First-principles data

r²SCAN + harmonic transition-state theory run on NiAl (Pm-3m), N(i) migration, under 1 bar each of NH3 and H2, as if the solution stayed dilute and no compound formed (remark: not checked against measurements) finished: base-10 logarithm of the permeability in atoms per meter per second at 100 °C = -12.1, base-10 logarithm of the permeability in atoms per meter per second at 400 °C = 3.9, base-10 logarithm of the permeability in atoms per meter per second at 800 °C = 11.5
RPBE + harmonic transition-state theory on rescaled r²SCAN geometries and vibrations run on Ir (Fm-3m), O migration by the interstitial mechanism, under 1 bar each of H2O and H2, as if the solution stayed dilute and no compound formed (remark: the same calculation in r2SCAN missed its lab check on diffusivities) finished: base-10 logarithm of the permeability in atoms per meter per second at 100 °C = -74.2, base-10 logarithm of the permeability in atoms per meter per second at 400 °C = -32.0, base-10 logarithm of the permeability in atoms per meter per second at 800 °C = -12.3
RPBE + harmonic transition-state theory on rescaled r²SCAN geometries and vibrations run on Al3Sc (Pm-3m), O migration by the interstitial mechanism, under 1 bar of O2, as if the solution stayed dilute and no compound formed (remark: not checked against measurements; beyond the dilute limit, so only a formal value) finished: base-10 logarithm of the permeability in atoms per meter per second at 100 °C = 44.8, base-10 logarithm of the permeability in atoms per meter per second at 400 °C = 32.9, base-10 logarithm of the permeability in atoms per meter per second at 800 °C = 27.3
r²SCAN+rVV10 + harmonic transition-state theory on rescaled r²SCAN geometries and vibrations run on IrAl (Pm-3m), S(i) migration, under 1 bar of S2, as if the solution stayed dilute and no compound formed (remark: not checked against measurements; the real crystal is probably full of vacancies, unlike this ideal one; the small cell strains the interstitial, raising its energy; the small cell strains the saddle, raising its energy) finished: base-10 logarithm of the permeability in atoms per meter per second at 100 °C = -77.2, base-10 logarithm of the permeability in atoms per meter per second at 400 °C = -35.1, base-10 logarithm of the permeability in atoms per meter per second at 800 °C = -15.5
r²SCAN + harmonic transition-state theory run on TiN (Fm-3m), Ar(i) migration, at rest Ar takes a site of N and pushes that atom out, under 1 bar of Ar, as if the solution stayed dilute and no compound formed (remark: not checked against measurements; the small cell strains the interstitial, raising its energy; the small cell strains the saddle, raising its energy) finished: base-10 logarithm of the permeability in atoms per meter per second at 100 °C = -205.9, base-10 logarithm of the permeability in atoms per meter per second at 400 °C = -107.3, base-10 logarithm of the permeability in atoms per meter per second at 800 °C = -61.6
RPBE + harmonic transition-state theory on rescaled r²SCAN geometries and vibrations run on TaC (Fm-3m), F(i) migration, at rest F takes a site of C and pushes that atom out, under 1 bar each of HF and H2, as if the solution stayed dilute and no compound formed (remark: not checked against measurements; one saddle of the network is mostly a move of host atoms, with an assumed prefactor) finished: base-10 logarithm of the permeability in atoms per meter per second at 100 °C = -76.3, base-10 logarithm of the permeability in atoms per meter per second at 400 °C = -34.5, base-10 logarithm of the permeability in atoms per meter per second at 800 °C = -15.1
PBEsol + harmonic transition-state theory on rescaled r²SCAN geometries and vibrations run on Mo3Al (Pm-3n), H migration by the interstitial mechanism, no tunneling, under 1 bar of H2, as if the solution stayed dilute and no compound formed (remark: not checked against measurements) finished: base-10 logarithm of the permeability in atoms per meter per second at 100 °C = 9.6, base-10 logarithm of the permeability in atoms per meter per second at 400 °C = 13.8, base-10 logarithm of the permeability in atoms per meter per second at 800 °C = 15.7
r²SCAN + harmonic transition-state theory run on PtAl2 (Fm-3m), N(i) migration, under 1 bar of N2, as if the solution stayed dilute and no compound formed (remark: not checked against measurements; a lower, broken-up form of the interstitial isn't counted) finished: base-10 logarithm of the permeability in atoms per meter per second at 100 °C = -5.0, base-10 logarithm of the permeability in atoms per meter per second at 400 °C = 5.4, base-10 logarithm of the permeability in atoms per meter per second at 800 °C = 10.3
PBEsol + harmonic transition-state theory on rescaled RPBE geometries and vibrations run on Co (Fm-3m), H(i) migration, ferromagnetic, no tunneling, under 1 bar of H2, as if the solution stayed dilute and no compound formed (remark: the same calculation in RPBE missed its lab check on activation energies; beyond the dilute limit, so only a formal value) finished: base-10 logarithm of the permeability in atoms per meter per second at 100 °C = 13.1
r²SCAN+rVV10 + harmonic transition-state theory on rescaled r²SCAN geometries and vibrations run on ZrN (Fm-3m), Cl(i) migration, at rest Cl takes a site of N and pushes that atom out, under 1 bar of Cl2, as if the solution stayed dilute and no compound formed (remark: not checked against measurements; the small cell strains the interstitial, raising its energy; the small cell strains the saddle, raising its energy) finished: base-10 logarithm of the permeability in atoms per meter per second at 100 °C = -98.3, base-10 logarithm of the permeability in atoms per meter per second at 400 °C = -46.7, base-10 logarithm of the permeability in atoms per meter per second at 800 °C = -22.7
RPBE + harmonic transition-state theory on rescaled r²SCAN geometries and vibrations run on NbAl3 (I4/mmm), O(i) migration, in the fastest direction, within the (001) plane, under 1 bar of O2, as if the solution stayed dilute and no compound formed (remark: not checked against measurements; beyond the dilute limit, so only a formal value) finished: base-10 logarithm of the permeability in atoms per meter per second at 100 °C = 25.2, base-10 logarithm of the permeability in atoms per meter per second at 400 °C = 21.9, base-10 logarithm of the permeability in atoms per meter per second at 800 °C = 20.4
r²SCAN+rVV10 + harmonic transition-state theory on rescaled r²SCAN geometries and vibrations run on Ni3Al (Pm-3m), B(i) migration, under 1 bar each of B2H6 and H2, as if the solution stayed dilute and no compound formed (remark: not checked against measurements; run without spin, though r2SCAN would give the crystal moments; beyond the dilute limit, so only a formal value) finished: base-10 logarithm of the permeability in atoms per meter per second at 100 °C = 7.2, base-10 logarithm of the permeability in atoms per meter per second at 400 °C = 16.5, base-10 logarithm of the permeability in atoms per meter per second at 800 °C = 20.9